First-principles data

At the r2SCAN+D4 level, the (11-20) surface plane of r-BN in R3m shows a surface energy σ of 4.0 J/m2.
According to DFT-r2SCAN, the (100) surface plane of ZnBeSe2 in Pmc2_1 has a surface energy σ of 0.4 J/m2.
At the r2SCAN+rVV10 level, the (11-1) surface of Sc6Cu2O in P21/c shows a surface energy σ of 1.7 J/m2.
According to r2SCAN+rVV10, the (11-20) surface of wurtzite GeSi in P63mc has a surface energy σ of 1.4 J/m2.